formula & space group & functional & remark & heat of formation [eV per atom] \\
\hline
tetragonal Ga4PdSc5 & P4/mmm & r2SCAN meta-GGA & - & -0.72 \\
orthorhombic In2Hf & Cmmm & r2SCAN+SOC & doubtful: it includes the strain energy of another functional's geometry & -0.23 \\